Calculated properties

Calculations on Na2Ga2As2O7 (P-3) with r²SCAN+rVV10 yield a D_calc of 3.87 g/cm^3, an energy above the convex hull of competing phases of 6 meV atom⁻¹ and an E_coh of 4.48 eV/atom.
Calculations on CoP2 (Pa-3) with r2SCAN meta-GGA yield a formation energy from the elements of -0.27 eV/atom.